Simulation summary

At the DD-r2SCAN level, the vacancy-Hf pair (V_N–Hf_Si) in β-N4Si3 (on N bonded to 3 Si at 1.73 Å on average, magnetization 0 μB per cell at charge +3 and 1 μB per cell at charge +2, not the lowest-energy form at charge +2) (remark: one charge is never the lowest (negative U)) shows an E(3+/2+) - E_VBM of 0.82 eV and an E_CBM - E(3+/2+) of 6.14 eV.
At the HSE06 level, the F-Y pair (F_i–Y_Ca) in CaF2 (space group #225) (lowest-energy configuration for each charge state) (remark: not checked against measurements) shows an E(+/0) - E_VBM of 1.41 eV, a pressure coefficient of the energy separation from the VBM up to the (+1/0) level of -20 meV/GPa and a linear pressure coefficient of E_CBM − ε(+1/0) of 96 meV/GPa.
At the HSE06 level, the Ti-Ca pair (Ti_Al–Ca_Al) in AlN (lowest-energy configuration for each charge state) (remark: its two charges lie on unlike sites or axes; not checked against measurements) shows an E(+/0) - E_VBM of 0.54 eV, a pressure coefficient of the energy separation from the VBM up to the (+1/0) level of 0 meV/GPa and a linear pressure coefficient of E_CBM − ε(+1/0) of 44 meV/GPa.
At the HSE06 level, the Zr-Zr pair (Zr_Si–Zr_Si) in α-quartz O2Si (space group #154) (total spin moment of 0 μB in the 0 charge state and 1 μB in the -1 charge state, with a metastable structure in the 0 charge state) (remark: the same atoms are lower as another defect; the pair isn't bound at some charges) shows an E(0/−) - E_VBM of 6.90 eV and an E_CBM - E(0/−) of 0.92 eV.
At the r2SCAN+rVV10 + spin-orbit coupling level, an adatom of Cr on free-standing monolayer InSe (remark: such values missed their lab check) shows an E(2+/+) - E_VBM of -0.45 eV, an E_CBM - E(2+/+) of 2.50 eV, a charge-state transition energy E(+2/+1) on the absolute vacuum scale of -6.69 eV, an E(+/0) - E_VBM of 1.27 eV, an E_CBM - E(+/0) of 0.78 eV and a charge-state transition energy E(+1/0) on the absolute vacuum scale of -4.97 eV.
According to DD-RSH-CAM, a Co interstitial defect (Co_i) in ζ-Nb2O5 (remark: a lower state may be missing; less sure for a partly filled d or f shell; this method missed its lab check) has an E(3+/2+) - E_VBM of 2.03 eV, an E_CBM - E(3+/2+) of 2.79 eV, an E(2+/+) - E_VBM of 4.35 eV and an E_CBM - E(2+/+) of 0.47 eV.
At the r2SCAN+rVV10 level, Sb_Se point defect in suspended monolayer GaSe (remark: such values missed their lab check) shows an E(+/0) - E_VBM of 0.01 eV, an E_CBM - E(+/0) of 2.58 eV, a charge-state transition energy E(+1/0) on the absolute vacuum scale of -6.07 eV, an E(0/−) - E_VBM of 0.89 eV, an E_CBM - E(0/−) of 1.70 eV and a charge-state transition energy E(0/-1) on the absolute vacuum scale of -5.19 eV.
According to HSE06, the vacancy-N pair (V_P–N_P) in InP (lowest-energy configuration for each charge state) has an E(3+/+) - E_VBM of 0.27 eV.
At the DD-RSH-CAM level, an Ag interstitial defect (Ag_i) in ordered ZnSe0.25S0.75 (space group #215) (ordered alloy) (remark: a lower state may be missing; less sure for a partly filled d or f shell; this method missed its lab check) shows an E(+/−) - E_VBM of 3.52 eV and an E_CBM - E(+/−) of 0.19 eV.
At the PBEsol on r2SCAN geometries level, an extra Fe atom in hydrogenated amorphous silicon nitride (SiN:H) with 20% H (mean over cells' lowest sites) (remark: not checked against measurements; the glass is a bond-switching model; the guest binds to a flaw of the glass in some cells; this method may prefer other sites) shows an E(+/0) - E_VBM of 1.26 eV.
At the r2SCAN level, the N-N pair (N_O–N_O) in m-O2Zr (lowest-energy configuration for each charge state) (remark: not checked against measurements) shows an E(4+/3+) - E_VBM of 0.85 eV, a pressure coefficient of the energy separation from the VBM up to the (+4/+3) level of -19 meV/GPa and a linear pressure coefficient of E_CBM − ε(+4/+3) of 19 meV/GPa.
According to r2SCAN+rVV10 on r2SCAN geometries, Ti interstitial in a-AlN (averaged over cells with only the lowest-energy site of each counted) (remark: not checked against measurements; a learned potential made the glass) has an E(4+/2+) - E_VBM of 0.73 eV.
At the r2SCAN level, Si on Hf's site next to Si on Hf's site in monoclinic HfO2 (space group P21/c) (in its lowest form at each charge) (remark: not checked against measurements) shows an E(0/2−) - E_VBM of 4.09 eV, a pressure coefficient of the energy separation from the VBM up to the (0/-2) level of 28 meV/GPa and a linear pressure coefficient of E_CBM − ε(0/-2) of -23 meV/GPa.
At the r2SCAN level, C on B's site next to C on N's site in BN (space group F-43m) (in its lowest form at each charge) (remark: one charge would lose its carrier to a band; not checked against measurements) shows an E(+/0) - E_VBM of -0.25 eV, a pressure coefficient of the energy separation from the VBM up to the (+1/0) level of -2 meV/GPa and a linear pressure coefficient of E_CBM − ε(+1/0) of 5 meV/GPa.
At the HSE06 level, a Cu interstitial defect (Cu_i) in sapphire (Al2O3) (total magnetic moment 2 μB for q = +3 and 1 μB for q = +2) shows an E(3+/2+) - E_VBM of 0.79 eV and an E_CBM - E(3+/2+) of 7.32 eV.
According to HSE06, a Ru interstitial defect (Ru_i) in zinc-blende SZn (remark: a lower state may be missing; less sure for a partly filled d or f shell; a charge may not be stable; the host's gap may be too narrow; this method missed its lab check) has an E(0/−) - E_VBM of 3.34 eV and an E_CBM - E(0/−) of 0.04 eV.
At the HSE06 level, the Ta-La pair (Ta_Hf–La_Zr) in ordered Hf0.5Zr0.5O2 (space group #7) (atomically ordered alloy, global-minimum geometry for each charge state q) (remark: not checked against measurements) shows an E(0/−) - E_VBM of 4.81 eV, a pressure coefficient of the energy separation from the VBM up to the (0/-1) level of 11 meV/GPa and a linear pressure coefficient of E_CBM − ε(0/-1) of 0 meV/GPa.
According to r2SCAN+rVV10, substitutional Al on the Sn site in a freestanding puckered SnSe monolayer (remark: the same atoms are lower as another defect; such values missed their lab check) has an E(0/−) - E_VBM of 1.06 eV, an E_CBM - E(0/−) of 0.33 eV and a charge-state transition energy E(0/-1) on the absolute vacuum scale of -3.59 eV.